DFT results

orthorhombic Li3Nb3Fe2OsSn3 (Imm2, no. 44) by HSE06 -> mean distance from Os to its 8 nearest neighbours 2.714 Å